NiAgZn2 intermetallic (R-3m) by r²SCAN => ΔEf 0.0 eV per atom
Ni5Pt2Zn2 (P-1) by r²SCAN => maximum ρλ over the transport axes 13.2 ×10⁻¹⁶ Ω m², transport spin polarisation 67 %
YNi2Al2 intermetallic (P4/nmm) by r²SCAN (remark: metallic, and in good metals electrons carry most of the heat) => B/G ratio 4.12, compressional wave velocity 5.34 km/s, shear wave velocity 2.29 km/s, Debye sound velocity vD 2.58 km/s, TD 304 K, κ_min 0.86 W/(m K)
ScCoCuGa intermetallic (F-43m) by r²SCAN => number of 4s electrons per gallium atom in filled states 1.2, normalized first moment of the occupied Ga 4s projected density of states about EF -7.21 eV, number of 4p electrons per gallium atom in filled states 2.9, normalized first moment of the occupied Ga 4p projected density of states about EF -3.15 eV
Na4Co7(PO4)6 (Cm) by r2SCAN+U => formation energy relative to the convex hull 4 meV/atom, crystallographic density Dx 3.79 g/cc
cesium gallium hydride Cs8Ga5H15 (Fd-3) by r2SCAN shifted to the HSE06 gap => n(0) 1.90, high-frequency dielectric constant ε∞ 3.61, refractive index n (λ = 589 nm) 1.99, Abbe's number 13, direct-transition absorption onset at α = 1 × 10⁴ cm⁻¹ 3.47 eV, theoretical optical absorption onset relative to Eg 0.05 eV
lanthanum gallium selenide LaGaSe3 (C2/m) by r2SCAN+rVV10 => Bader partial charge averaged over La sites 1.88 e, Bader partial charge averaged over Ga sites 1.10 e, Bader partial charge averaged over Se sites -0.99 e
RuAuZn intermetallic (P4/nmm) by r²SCAN => theoretical E_gap 0.0 eV
strontium iron germanide SrFeGe (P4/nmm) by r2SCAN+rVV10 => principal EFG component Vzz at the Sr site 1.84 ×10²¹ V/m², ηQ(Sr) 0.02, absolute value of eQV_zz/h at the strontium nucleus 13.6 MHz, highest ν_NQR(Sr) 2.26 MHz, principal EFG component Vzz at the Fe site -0.55 ×10²¹ V/m², ηQ(Fe) 0.11
Pt6InBi intermetallic (P4/mmm) by r²SCAN => maximum ρλ over the transport axes 32.6 ×10⁻¹⁶ Ω m²
potassium scandium selenide KSc5Se8 (C2/m) by r2SCAN+rVV10 => ΔEf -1.9 eV per atom
YNi2Ga2 (I4/mmm) by r²SCAN => NN Ni–Ni separation 2.30 angstrom, shortest Ni–Ga bond length 2.40 angstrom, shortest Y–Ni bond length 3.07 angstrom